formula, space group, system, experiment, method, remark, result
CaLaCoCu, Amm2, -, -, vdW-DF3-opt1, doubtful, average electron speed at the Fermi level 3.114 10⁵ m/s
titanium platinum tin silicide Ti₄Pt₄Sn₃Si, P4̄3m, -, -, DFT-PBEsol, -, longitudinal sound speed in the polycrystalline material 4.928 km/s; S-wave velocity of the polycrystalline material 2.529 km/s; Debye temperature from elastic constants 317.8 K
Ta8Ag, I4/mmm, -, -, DFT-PBEsol, -, mean atomic volume 17.6 Å³ per atom
gold aluminum sulfide AuAlS₂, P4₂/m, -, -, LDA (VWN), doubtful: it includes the strain energy of another functional's geometry, energy difference ΔE with respect to the R3̄m phase 135.7 meV/atom
intermetallic Pd₃Al, R3̄m, -, -, WC, -, DOS near EF (about ±0.4 eV) 0.742 states/eV per atom
AlGa₃P₂N₂, Pm, -, -, DFT-r2SCAN, -, conduction-band effective mass 0.21 mₑ
lutetium scandium tantalum oxide Lu₅ScTaO₁₂, P1, -, -, DFT-HSE06, -, computed bandgap 0.00 eV
WCo, Pmma, +0.75% biaxial strain in the (001) plane, -, DFT-HSE06, -, mean atomic volume 12.8 Å³ per atom
Ba4AsBr2Cl3, Imm2, -, -, mTASK, doubtful, directionally averaged hole effective mass (harmonic mean) 1.457 mₑ
ferroelectric lithium metatantalate, -, -, "a = 5.154, c = 13.784 Å (rhombohedral R3c), density = 7.45 g/cm³ (3m, single crystal)", DFT-r2SCAN, -, lattice parameter a 5.137 angstrom; unit-cell parameter c 13.82 angstrom; mass per unit volume 7.443 g cm⁻³; avg. NN distance rNN 1.940 angstrom; minimum first-shell distance around O 1.917 angstrom; longest O bond length in the first coordination shell 2.273 angstrom
Ga₂Tl₂Se₃Te, R3m, +2.4% (0001) biaxial strain, -, PET-OMat-S+D3(BJ) (machine-learned potential), without LO-TO splitting, top zone-centre optical mode 266 cm-1
sodium yttrium silver selenide NaY₂AgSe₄, P2/m, under uniaxial strain of -1% in the [010] direction, -, r2SCAN0, -, computed smallest valence-to-conduction band gap at the same k-point 3.795 eV; strain energy 0.753 meV/atom; uniaxial stress (tension positive) -0.904 GPa
potassium cadmium thorium sulfide K₂CdThS₄, P2/m, -, -, DFT-PBEsol, -, bulk modulus B 42 GPa
LaMoN3, Cmcm, -, -, mBEEF, doubtful, directionally averaged hole effective mass (harmonic mean) 1.324 mₑ
lanthanum scandium selenide LaScSe₂, R3̄m, constrained to the YScSe₂ lattice, -, DFT-PBEsol, -, basal-plane ρλ 12.47 10⁻¹⁶ Ω m²; ρλ product along [001] 10.45 10⁻¹⁶ Ω m²
Na₂AsPS₄, P1, -, -, PET-MAD-S 1.6 (machine-learned potential), -, mean atomic volume 23.5 Å³ per atom
hafnium platinum sulfide Hf₂PtS₆, P3̄m1, -, -, HSE06+D3(BJ), -, computed bandgap 1.15 eV
Cd3Hg2Zn3S8, P3m1, at 4.5 GPa, -, DFT-HSE06, -, computed smallest valence-to-conduction band gap at the same k-point 1.706 eV
Pt₂HfSe₃Te₃, P3m1, -, -, DFT (LDA), -, DOS near EF (about ±0.2 eV) 0.280 states/eV per atom
intermetallic PtIr₂CuAl₄, P4mm, -, -, PET-OMat-S (machine-learned potential), without LO-TO splitting, top zone-centre optical mode 388 cm-1
Al₂CS, P4̄m2, at 4.5 GPa, -, AK13, -, computed smallest valence-to-conduction band gap at the same k-point 1.933 eV
lithium copper scandium telluride LiCuSc₂Te₄, I4̄2m, -, -, optB88-vdW, -, ΔEf -0.94 eV per atom
Mg2ZnCdIn2, P-4m2, -, -, rMS-RPBEl, doubtful: the cell and its end members may not have kept one structure, mixing energy relative to MgZnIn and MgCdIn in the F4̄3m structure -1.966 meV/atom
La2Au3Ga, Pmm2, -, -, PET-OMAD-S (machine-learned potential), doubtful: it relaxed to a cell whose proportions differ from the given one's by over 8%, G_VRH 24.82 GPa; VRH-averaged elastic modulus E 67.07 GPa; polycrystalline Poisson's ratio ν (Hill average) 0.351; longitudinal sound speed in the polycrystalline material 3.084 km/s; S-wave velocity of the polycrystalline material 1.476 km/s; Debye temperature from elastic constants 174.3 K
AgAlSSe, Pm, -, -, vdW-DF-cx, -, mean atomic volume 22.3 Å³ per atom
intermetallic V₅Ir, Cmmm, -, -, DFT (LDA), -, DOS near EF (about ±0.2 eV) 0.760 states/eV per atom
WC-type ZrS, P-6m2, -2% biaxial strain in the (10-10) plane, -, GFN1-xTB (tight binding), -, DOS near EF (about ±0.2 eV) 1.360 states/eV per atom; average electron speed at the Fermi level 0.638 10⁵ m/s; strain energy 6.429 meV/atom; average in-plane stress (tensile positive) -2.746 GPa
cadmium zinc telluride Cd₄ZnTe₅, I4̄m2, -, -, PET-OMAD-S (machine-learned potential), -, mean atomic volume 32.9 Å³ per atom
AuYSrSeTe₂, Cmcm, -, -, DFT-PBEsol, -, directionally averaged hole effective mass (harmonic mean) 0.223 mₑ; G_VRH 25.18 GPa; VRH-averaged elastic modulus E 64.57 GPa; polycrystalline Poisson's ratio ν (Hill average) 0.282; longitudinal sound speed in the polycrystalline material 3.400 km/s; S-wave velocity of the polycrystalline material 1.874 km/s
MgCdZn3S5, R3m, "+2% uniaxial strain along [1-100], other dimensions held", -, DFT-r2SCAN, -, lowest optical-branch frequency at the BZ center (negative for an imaginary mode) 36.74 cm-1
Na2PtSe2, Cmc21, -, -, DFT-r2SCAN, -, mean atomic volume 22.5 Å³ per atom
anti-CdI2-type Ti2O, P-3m1, -, -, DFT-r2SCAN, -, DOS near EF (about ±0.2 eV) 0.323 states/eV per atom; average electron speed at the Fermi level 4.237 10⁵ m/s; G_VRH 120.5 GPa; VRH-averaged elastic modulus E 300.5 GPa; single-crystal elastic constant C11 362.5 GPa; single-crystal elastic constant C12 99.04 GPa